Calculated properties

NaCuC2 [P4/mmm], (110)-plane biaxial strain: -2% | hybrid DFT (HSE06) | calculated band gap 1.9 eV
Y2Mn3RuSi4 [C222] | HISS (remark: doubtful) | mixing energy relative to YMn2Si2 and YRu2Si2 in the I4/mmm structure 17.33 meV atom⁻¹